Calculated properties

PBE0-D3(BJ)//ωB97X-D3(BJ) gives gaseous InEt (name: ethylindium) (remark: not checked against measurements; more diffuse functions might bind the anion more) an adiabatic electron affinity (EA_a) of 0.28 eV and an E(neutral) − E(anion) at the anion's equilibrium geometry of 0.27 eV.